{"formula": "Cs3RaCu4(SO4)8", "sg": "P1, No. 1", "xc": "r2SCAN+U", "mass per unit volume [g/cm³]": 3.92, "decomposition energy (negative if stable) [meV atom⁻¹]": 47}
{"formula": "Sr3(BO3)P", "sg": "P6_3/mmc, No. 194", "xc": "r²SCAN", "mass per unit volume [g/cm³]": 3.84, "decomposition energy (negative if stable) [meV atom⁻¹]": -44, "cohesive energy E_c [eV per atom]": 5.49}
{"formula": "La3AlCl3", "sg": "Pm-3m, No. 221", "xc": "r2SCAN+rVV10", "mass per unit volume [g/cm³]": 4.27, "decomposition energy (negative if stable) [meV atom⁻¹]": 27, "cohesive energy E_c [eV per atom]": 4.70, "electronic density of states at the Fermi level N(E_F) [per eV per atom]": 0.22}
{"formula": "Sr2As2O7", "sg": "C2/m, No. 12", "xc": "r²SCAN", "mass per unit volume [g/cm³]": 4.06, "decomposition energy (negative if stable) [meV atom⁻¹]": 38, "cohesive energy E_c [eV per atom]": 4.90}
{"formula": "MgPd2", "sg": "Fd-3m, No. 227", "xc": "r²SCAN", "mass per unit volume [g/cm³]": 7.76, "cohesive energy E_c [eV per atom]": 3.70, "electronic density of states at the Fermi level N(E_F) [per eV per atom]": 0.579}
{"formula": "CdSb2Se4", "sg": "C2/m, No. 12", "xc": "r²SCAN", "mass per unit volume [g/cm³]": 5.60, "decomposition energy (negative if stable) [meV atom⁻¹]": 16, "cohesive energy E_c [eV per atom]": 2.73}
{"formula": "Hf4Bi3Te", "sg": "P-6m2, No. 187", "xc": "r2SCAN+rVV10", "mass per unit volume [g/cm³]": 11.79, "decomposition energy (negative if stable) [meV atom⁻¹]": 147, "cohesive energy E_c [eV per atom]": 4.88, "electronic density of states at the Fermi level N(E_F) [per eV per atom]": 0.69}
{"formula": "Mg4GeSi", "sg": "R-3m, No. 166", "xc": "r²SCAN", "mass per unit volume [g/cm³]": 2.58, "decomposition energy (negative if stable) [meV atom⁻¹]": 0, "cohesive energy E_c [eV per atom]": 2.85}
{"formula": "Ta3MoCo2", "sg": "Fmm2", "xc": "r²SCAN", "mass per unit volume [g/cm³]": 13.98, "decomposition energy (negative if stable) [meV atom⁻¹]": 72, "electronic density of states at the Fermi level N(E_F) [per eV per atom]": 0.79}
{"formula": "LiNi3Ga4", "sg": "Im-3m, No. 229", "xc": "r²SCAN", "mass per unit volume [g/cm³]": 7.90, "decomposition energy (negative if stable) [meV atom⁻¹]": 91, "cohesive energy E_c [eV per atom]": 3.68, "electronic density of states at the Fermi level N(E_F) [per eV per atom]": 0.32}
{"formula": "Ba3Zn2Sb4", "sg": "C2/m", "xc": "r²SCAN", "mass per unit volume [g/cm³]": 5.63, "decomposition energy (negative if stable) [meV atom⁻¹]": 10, "cohesive energy E_c [eV per atom]": 3.07, "electronic density of states at the Fermi level N(E_F) [per eV per atom]": 0.10}
{"formula": "sudovikovite (PtSe2)", "measured": "density = 9.53 g/cm³", "xc": "r2SCAN+rVV10", "mass per unit volume [g/cm³]": 9.23, "decomposition energy (negative if stable) [meV atom⁻¹]": -106, "cohesive energy E_c [eV per atom]": 4.28, "electronic density of states at the Fermi level N(E_F) [per eV per atom]": 0.08}